Computed values

compound, case, functional, remark, defect level (+4/+2) measured from the valence band edge of monoclinic HfO₂ [eV]
oxygen vacancy with 2 incorporated hydrogen atoms near the interface of monoclinic HfO₂(001) on amorphous SiO₂, "located in the monoclinic-phase HfO₂, 0.2 Å off interface #1", HISS, one site in one model; the passivant doesn't stay bonded at the defect; the defect moves or rebonds away from this site; a nearby site is lower; a lower state of another sort isn't counted; includes a wider rearrangement of the stack; the same calculation in HSE06 missed its lab check, 3.89